{"formula": "CuCoF6", "sg": "R-3", "case": "Fe-on-Co substitution, 1 in 4", "xc": "r²SCAN", "remark": "doubtful: the cells may differ in a second way, such as a distortion that only some of them made, so their differences needn't come from the stated change", "electronic DOS in a window of about ±0.4 eV centered on the Fermi energy [states/eV per atom]": 0.093, "spin polarization ratio near the Fermi energy [%]": -16.05}
{"formula": "AlPtNb6", "sg": "Pm-3", "case": "Zn-on-Al substitution, 1 in 4", "xc": "r²SCAN", "electronic DOS in a window of about ±0.4 eV centered on the Fermi energy [states/eV per atom]": 1.102}
{"formula": "Mg6GaAl", "sg": "P4/mmm", "case": "Pb substituting for Al, 1 in 4", "xc": "r²SCAN+SOC", "electronic DOS in a window of about ±0.4 eV centered on the Fermi energy [states/eV per atom]": 0.379}
{"formula": "CuSr2Ba", "sg": "R3m", "case": "neutral Sr vacancy defect (site 2 of 2), 28-atom cell", "xc": "GGA-PBEsol", "electronic DOS in a window of about ±0.4 eV centered on the Fermi energy [states/eV per atom]": 1.048}
{"formula": "CuAg2Co5", "sg": "P3m1", "xc": "TM", "electronic DOS in a window of about ±0.4 eV centered on the Fermi energy [states/eV per atom]": 0.749, "spin polarization ratio near the Fermi energy [%]": -59.20, "maximum local spin moment [μ_B]": 1.812}
{"formula": "Al4PtSi", "sg": "P4/mmm", "case": "Bi-on-Si substitution, 1 in 4", "xc": "BLYP", "electronic DOS in a window of about ±0.4 eV centered on the Fermi energy [states/eV per atom]": 0.309}
{"formula": "MnHf3N", "sg": "Cmcm", "case": "neutral Hf vacancy defect (site 1 of 2), 30-atom cell", "xc": "r²SCAN", "remark": "doubtful: the cells may be in different spin or electronic states, so their differences needn't come from the stated change", "electronic DOS in a window of about ±0.4 eV centered on the Fermi energy [states/eV per atom]": 0.704}
{"formula": "Sc7Cl12", "sg": "R-3", "case": "Y-on-Sc substitution (6-fold site), 1 in 14", "xc": "HSEsol", "electronic DOS in a window of about ±0.4 eV centered on the Fermi energy [states/eV per atom]": 0.452}
{"formula": "RhPt3Al4", "sg": "R3", "case": "neutral Rh-on-Pt antisite, 32-atom cell", "xc": "GGA-PBEsol", "electronic DOS in a window of about ±0.4 eV centered on the Fermi energy [states/eV per atom]": 0.431}
{"formula": "ordered W0.5Mo0.5O2", "sg": "C2/m", "case": "In-on-Mo substitution, 1 in 6", "xc": "r²SCAN+SOC", "electronic DOS in a window of about ±0.4 eV centered on the Fermi energy [states/eV per atom]": 0.332}
{"formula": "Al5Pt11", "sg": "P2/m", "case": "Ir-on-Pt substitution (site 1 of 7), 1 in 22", "xc": "r²SCAN", "electronic DOS in a window of about ±0.4 eV centered on the Fermi energy [states/eV per atom]": 0.354}
{"formula": "Al2GaY", "sg": "P4/mmm", "case": "Zn-on-Al substitution, 1 in 16", "xc": "HISS+SOC", "electronic DOS in a window of about ±0.4 eV centered on the Fermi energy [states/eV per atom]": 0.278}